Calculated properties

Compound; Space group; Case; Functional; Result
Ca₂Pd₂Ge(100) slab; Fdd2; 7.4 Å film; DFT (PBEsol); "mean nearest-neighbor separation 2.642 Å; z_max − z_min of the slab's atomic positions 6.519 Å; shortest interatomic distance 2.428 Å"
Ag₂Cd(100) slab; Immm; 9.1 Å film; DFT (PBE); "mean nearest-neighbor separation 2.895 Å; z_max − z_min of the slab's atomic positions 7.653 Å; shortest interatomic distance 2.860 Å"
C54 TiSi₂(001) slab; -; 6.4 Å film; DFT (PBE); "mean nearest-neighbor separation 2.540 Å; z_max − z_min of the slab's atomic positions 4.317 Å; shortest interatomic distance 2.518 Å"
Ti₃Nb₂N₅(110) slab; I4/mmm; 4.3 Å film; DFT (PBEsol); "mean nearest-neighbor separation 2.090 Å; z_max − z_min of the slab's atomic positions 2.388 Å; shortest interatomic distance 2.036 Å"
Ir₂Se₃(010) slab; Pbcn; 12.6 Å film; DFT (PBEsol); "mean nearest-neighbor separation 2.421 Å; z_max − z_min of the slab's atomic positions 12.05 Å; shortest interatomic distance 2.369 Å"
TiCoSi(101̄0) slab; P6̄2m; 5.2 Å film; DFT (PBEsol); "mean nearest-neighbor separation 2.390 Å; z_max − z_min of the slab's atomic positions 4.240 Å; shortest interatomic distance 2.308 Å"
YbSi; -; (001) film, about 8 Å thick, with As for the outermost Si; DFT (PBEsol); "mean nearest-neighbor separation 2.714 Å; distance between the outermost atomic planes 5.841 Å; substituent–host NN distance in the slab 2.438 Å"
HfPtSi; Pnma; (001) surface, 7.6 Å film; DFT (PBE); "mean nearest-neighbor separation 2.565 Å; z_max − z_min of the slab's atomic positions 6.122 Å; shortest interatomic distance 2.448 Å"
Li; -; (110) film, about 11 Å thick, with Mg for the outermost Li; DFT (PBEsol); "mean nearest-neighbor separation 3.022 Å; distance between the outermost atomic planes 9.041 Å; substituent–host NN distance in the slab 3.012 Å"
rhombohedral Al₄C₃(112̄0) slab; R3̄m; 6.6 Å film; DFT-LDA; "mean nearest-neighbor separation 1.937 Å; z_max − z_min of the slab's atomic positions 5.112 Å; shortest interatomic distance 1.908 Å"
In₂NP(112̄0) slab; R3m; 3.8 Å film; DFT (PBEsol); "mean nearest-neighbor separation 2.174 Å; z_max − z_min of the slab's atomic positions 2.908 Å; shortest interatomic distance 2.065 Å"
NaInO₂(101̄0) slab; R3̄m; 5.7 Å film; DFT (PBE); "mean nearest-neighbor separation 2.143 Å; z_max − z_min of the slab's atomic positions 9.088 Å; shortest interatomic distance 1.989 Å"
L10 MnGa(110) slab; P4/mmm; 7.6 Å film; DFT (PBEsol); "mean nearest-neighbor separation 2.581 Å; z_max − z_min of the slab's atomic positions 5.980 Å; shortest interatomic distance 2.548 Å"
B₄N₃P; R3̄m; sheet, 5 layers; r2SCAN+D3(BJ); "mean nearest-neighbor separation 1.509 Å; distance between the outermost atomic planes 16.77 Å; mean layer spacing 3.892 Å"
TiPtSi₂(010) slab; Pmc2₁; 4.7 Å film; DFT (PBE); "mean nearest-neighbor separation 2.463 Å; z_max − z_min of the slab's atomic positions 3.786 Å; shortest interatomic distance 2.361 Å"
ordered Ge₀.₅Si₀.₅O₂(100) slab; Pmn2₁; 4.2 Å film; DFT (PBEsol); "mean nearest-neighbor separation 1.688 Å; z_max − z_min of the slab's atomic positions 4.829 Å; shortest interatomic distance 1.527 Å"
BaNCSCl(010) slab; P2₁/m; 11.4 Å film; DFT (PBEsol); "mean nearest-neighbor separation 1.961 Å; z_max − z_min of the slab's atomic positions 9.808 Å; shortest interatomic distance 1.184 Å"
hcp In(0001) slab; -; 15.8 Å film; r2SCAN meta-GGA; "mean nearest-neighbor separation 3.293 Å; z_max − z_min of the slab's atomic positions 13.33 Å; shortest interatomic distance 3.283 Å"
ordered Hf₀.₇₅Zr₀.₂₅S₀.₂₅Se₁.₇₅; Cm; sheet, 2 layers; PBE+D3(BJ); "mean nearest-neighbor separation 2.627 Å; distance between the outermost atomic planes 9.261 Å; mean layer spacing 6.061 Å"
LaLuO₃(112̄0) slab; P3m1; 3.8 Å film; DFT (PBE); "mean nearest-neighbor separation 2.131 Å; z_max − z_min of the slab's atomic positions 2.634 Å; shortest interatomic distance 2.074 Å"
Zn3GeO4; R3m; (11-20) surface, 6.8 Å film; DFT (PBE); "mean nearest-neighbor separation 1.909 Å; z_max − z_min of the slab's atomic positions 5.577 Å; shortest interatomic distance 1.829 Å"
SnS₂(110) slab; I4̄2d; 13.0 Å film; DFT (PBE); "mean nearest-neighbor separation 2.385 Å; z_max − z_min of the slab's atomic positions 12.71 Å; shortest interatomic distance 2.228 Å"
VWN₂(112̄0) slab; P6̄m2; 4.2 Å film; DFT (PBE); "mean nearest-neighbor separation 2.016 Å; z_max − z_min of the slab's atomic positions 2.645 Å; shortest interatomic distance 1.974 Å"
α-LiAlO₂(112̄0) slab; R3̄m; 8.5 Å film; DFT (PBE); "mean nearest-neighbor separation 1.885 Å; z_max − z_min of the slab's atomic positions 7.080 Å; shortest interatomic distance 1.771 Å"